{"formula": "Bi₂MnFeO₆ (bismuth manganese iron oxide)", "sg": "P2₁/c, monoclinic", "xc": "DFT (r2SCAN)", "net magnetic moment μ [Bohr magnetons per atom]": 0.10}